Calculated properties

CrCo2Zn2 [I4/mmm], neutral interstitial H, cell size N_atoms = 25 | r2SCAN+rVV10 | average DOS within approximately ±0.4 eV of the Fermi level: 0.636 states/eV per atom
La4GeBiTe2 [P2/m], Mo-on-Bi substitution, 1 out of 4 | LDA | average DOS within approximately ±0.4 eV of the Fermi level: 0.250 states/eV per atom
ordered Ta0.875Nb0.125C [P2/m], neutral missing Ta atom (site 3 of 5), cell size N_atoms = 32 | AM05 | average DOS within approximately ±0.4 eV of the Fermi level: 0.300 states/eV per atom
La6ZrO12 [R-3], neutral missing O atom (next to 4 La), cell size N_atoms = 38 | HSE06 | average DOS within approximately ±0.4 eV of the Fermi level: 0.716 states/eV per atom
Co3Ni5Cu2 [P3m1], Pt-on-Ni substitution (site 2 of 5), dopant: Pt, 20% | HSE06 | average DOS within approximately ±0.4 eV of the Fermi level: 0.373 states/eV per atom | maximum site-projected spin moment: 2.171 μB
Au5SnAs2 [Immm] | LDA | average DOS within approximately ±0.4 eV of the Fermi level: 0.390 states/eV per atom
Y6BiSe5 [C2/m], neutral interstitial B, cell size N_atoms = 36 | HSE03 | average DOS within approximately ±0.4 eV of the Fermi level: 0.377 states/eV per atom
PbSn2HgTe4 [P2/m] | r2SCAN | average DOS within approximately ±0.4 eV of the Fermi level: 0.332 states/eV per atom
La4Ni3CO7 [Cmme], close dopant pair | HSE06 | average DOS within approximately ±0.4 eV of the Fermi level: 0.056 states/eV per atom | spin polarisation in the vicinity of the Fermi level: 41.44 % | total magnetic moment per cell: 8 μB | maximum site-projected spin moment: 1.067 μB
Ru4Cu3O12 [Im-3] | r2SCAN+D3(BJ)-ATM | average DOS within approximately ±0.4 eV of the Fermi level: 0.659 states/eV per atom
Zr5Ga2Sb [Fmmm], neutral Zr-on-Ga antisite, 32-atom cell | HSE06 | average DOS within approximately ±0.4 eV of the Fermi level: 0.710 states/eV per atom
CaPdZn2Ge [C2] | PBEsol | average DOS within approximately ±0.4 eV of the Fermi level: 0.476 states/eV per atom
Mg3Au12In [P4/mmm] | r2SCAN-L | average DOS within approximately ±0.4 eV of the Fermi level: 0.316 states/eV per atom
W2TiSi2C5 [R3m], In substituting for Si (site 2 of 2), 1 in 8 | PBEsol | average DOS within approximately ±0.4 eV of the Fermi level: 0.378 states/eV per atom
V4MoCr3 [Pmmm], neutral V vacancy (next to 4 Cr and 4 Mo), 32-atom cell | PBEsol | average DOS within approximately ±0.4 eV of the Fermi level: 1.018 states/eV per atom
MnIrCoGe [F-43m], Fe-on-Ir substitution, 1 out of 8 | r2SCAN | average DOS within approximately ±0.4 eV of the Fermi level: 0.331 states/eV per atom | spin polarisation in the vicinity of the Fermi level: 61.30 % | total magnetic moment per cell: 39.3 μB | maximum site-projected spin moment: 3.477 μB